Computed values

GGA-PBEsol gives monoclinic Y6As2PSb3 (C2/m, no. 12) a density of states within about 0.4 eV of the Fermi level of 0.186 states/eV per atom, a shear modulus (Hill average) of 45.30 GPa, a Young's modulus (Hill average) of 113.1 GPa, a Poisson's ratio (Hill average) of 0.248, a longitudinal speed of sound in a polycrystal of 4.827 km/s and a transverse speed of sound in a polycrystal of 2.793 km/s.
r²SCAN predicts that rhombohedral Sc2MoGa3 (R-3m, no. 166) has a density of states within about 0.4 eV of the Fermi level of 0.623 states/eV per atom and a highest zone-centre vibration of the computed cell of 322.1 cm⁻¹.
r²SCAN predicts that Ta2AgF12 (P-1) has a density of states within about 0.4 eV of the Fermi level of 0.195 states/eV per atom.
r2SCAN+rVV10 predicts that orthorhombic BaSrGa2Si2 (Pmm2, no. 25) has a density of states within about 0.4 eV of the Fermi level of 0.378 states/eV per atom.
HSE predicts that rock-salt tantalum carbide (Fm-3m, no. 225) has a density of states within about 0.4 eV of the Fermi level of 0.244 states/eV per atom.
HSE gives tetragonal Hf3V3C5N (P4/mmm, no. 123) a density of states within about 0.4 eV of the Fermi level of 0.252 states/eV per atom and a largest spin moment on one atom of 1.151 μB.
GGA-PBEsol gives monoclinic YNbSe4 (C2/c, no. 15) (+1% equibiaxial strain in (010)) a density of states within about 0.4 eV of the Fermi level of 0.171 states/eV per atom, an energy relative to the unstrained cell of 1.730 meV/atom and a mean in-plane stress, positive in tension of 1.159 GPa.
AM05 predicts that orthorhombic Sr2YScPt4Zn2 (C222, no. 21) has a density of states within about 0.4 eV of the Fermi level of 0.516 states/eV per atom and an energy of mixing from SrScPt2Zn and SrYPt2Zn in the I-4m2 structure of 1.206 meV/atom.